Formula	Case	Theory	Remark	Result
gas-phase reaction TiCp(OEt)3 → TiCp(OEt)2 + OEt	-	CCSD(T)//PBE0-D3(BJ)	not checked against measurements	bond-breaking enthalpy at 298 K 367.9 kJ mol⁻¹
gas-phase reaction MnCp(CO)2(NCMe) → MnCp(CO)2 + MeCN	NCMe: acetonitrile	PBE0-D3(BJ)	this method missed its lab check; a ground state's spin is unsure	bond-breaking enthalpy at 298 K 106.6 kJ mol⁻¹; reaction entropy change at 298 K, 1 bar 172 J/(mol K)
the gas-phase reaction BiCl2(NiPr2) → BiCl2 + NiPr2	-	CCSD(T)//PBE0-D3(BJ)	not checked against measurements	bond-breaking enthalpy at 298 K 191.3 kJ mol⁻¹
the gas-phase reaction MoCl4(NMe2) → MoCl4 + NMe2	-	ωB97M-V//PBE0-D3(BJ)	not checked against measurements; unsure, as CCSD(T) disagrees	bond-breaking enthalpy at 298 K 158.4 kJ mol⁻¹; free energy change ΔG for the reaction at 298 K, 1 bar 109 kJ mol⁻¹; free energy change ΔG for the reaction at 500 K, 1 bar 75 kJ mol⁻¹; free energy change ΔG for the reaction at 700 K, 1 bar 41 kJ mol⁻¹
gas-phase reaction RuI2 → RuI + I	-	CCSD(T)//PBE0-D3(BJ)	not checked against measurements; spin-orbit coupling is treated only roughly; the program warned about an electronic state	bond-breaking enthalpy at 298 K 272.7 kJ mol⁻¹
gas-phase reaction TiF4(thf) → TiF4 + THF	thf: tetrahydrofuran	r2SCAN-D4//PBE0-D3(BJ)	not checked against measurements	bond-breaking enthalpy at 298 K 68.4 kJ mol⁻¹
gas-phase reaction Ga(mmp) → Ga + mmp	mmp: 1-methoxy-2-methyl-2-propoxo	ωB97M(2)//PBE0-D3(BJ)	not checked against measurements	bond-breaking enthalpy at 298 K 432.2 kJ mol⁻¹
gas-phase reaction BMe2(OiPr) → BMe2 + OiPr	-	ωB97M(2)//PBE0-D3(BJ)	not checked against measurements	bond-breaking enthalpy at 298 K 581.4 kJ mol⁻¹